First-principles data

AlInSbBi (space group Pmm2), -1.6% biaxial strain in the (010) plane
functional: r²SCAN
strain energy per atom: 4.895 meV/atom
mean in-plane stress σ∥ (positive = tensile): -1.462 GPa

Rb2LiIrBr6 (space group P-3m1), -2.4% biaxial strain in the (11-20) plane
functional: rev-vdW-DF2
strain energy per atom: 3.829 meV/atom
mean in-plane stress σ∥ (positive = tensile): -0.882 GPa

Ga1 In4 P3 Sb2 (space group R3m), biaxially strained by +1.6% in the (11-20) plane, cell otherwise fixed
functional: PET-OMAD-S (machine-learned potential)
strain energy per atom: 5.381 meV/atom
mean in-plane stress σ∥ (positive = tensile): 1.877 GPa

As1 Ir1 Te1 (space group Pmn2_1), biaxially strained by +2% in the (100) plane, cell otherwise fixed
functional: rSCAN
strain energy per atom: 16.49 meV/atom
mean in-plane stress σ∥ (positive = tensile): 6.053 GPa

As5 B1 Ga2 In2 (space group I-4m2), +3% strain applied along the [110] axis
functional: GFN1-xTB (tight binding)
strain energy per atom: 2.656 meV/atom
uniaxial stress (tension positive): 1.349 GPa

As3 Ga5 P1 Sb1 (space group R3m), +0.75% strain applied along the [11-20] axis
functional: GGA-PBEsol
strain energy per atom: 0.242 meV/atom
uniaxial stress (tension positive): 0.622 GPa

Ag2 Au3 (space group C2/m), (001) in-plane biaxial strain of -2.4%
functional: EAM (force field)
strain energy per atom: 8.243 meV/atom
mean in-plane stress σ∥ (positive = tensile): -3.408 GPa

As1 Bi1 Ca2 K2 (space group P4mm), (001) in-plane biaxial strain of +1.5%
functional: LDA
strain energy per atom: 1.576 meV/atom
mean in-plane stress σ∥ (positive = tensile): 0.478 GPa

Cd1 Hf1 N2 (space group R-3m), biaxially strained by +1.6% in the (0001) plane, cell otherwise fixed
functional: LDA
strain energy per atom: 9.789 meV/atom
mean in-plane stress σ∥ (positive = tensile): 8.351 GPa

NaZnSeH (space group R-3m), -0.75% biaxial strain in the (11-20) plane
functional: rev-vdW-DF2
strain energy per atom: 0.408 meV/atom
mean in-plane stress σ∥ (positive = tensile): -0.470 GPa

10H-SiC (space group P3m1), +1% uniaxial strain along [0001]
functional: SevenNet-l3i5 (machine-learned potential)
strain energy per atom: 1.369 meV/atom
uniaxial stress (tension positive): 4.161 GPa

In1 La1 O3 (space group P6_3/mmc), (0001) in-plane biaxial strain of -2.4%
functional: r²SCAN
strain energy per atom: 12.35 meV/atom
mean in-plane stress σ∥ (positive = tensile): -5.247 GPa

Mg1 Se4 Si1 Tl2 (space group I-42m), (001) in-plane biaxial strain of +1%
functional: SCAN
strain energy per atom: 0.871 meV/atom
mean in-plane stress σ∥ (positive = tensile): 0.564 GPa

Pb4S2SeTe (space group P4mm), +4.5% uniaxial strain along [100]
functional: MS-PBEl
strain energy per atom: 9.622 meV/atom
uniaxial stress (tension positive): 2.309 GPa

Rb2PdF3Cl (space group Amm2), +2.25% shear strain between [001] and [010]
functional: r²SCAN
strain energy per atom: 0.473 meV/atom
σ_shear: 0.300 GPa

hafnon (HfSiO4), (110) in-plane biaxial strain of -1%
functional: LDA
strain energy per atom: 2.591 meV/atom
mean in-plane stress σ∥ (positive = tensile): -3.632 GPa